Simulation summary

CrPt [P4/mmm] (under uniaxial strain of -3% in the [001] direction, other dimensions fixed) was studied in r²SCAN, where its net spin moment equals 0.0 μB per atom.
Within OFR2, WV2C [Cmcm] (uniaxial strain ε = +3% along [100]) is found to have an average DOS within approximately ±0.2 eV of the Fermi level of 0.477 states/eV per atom.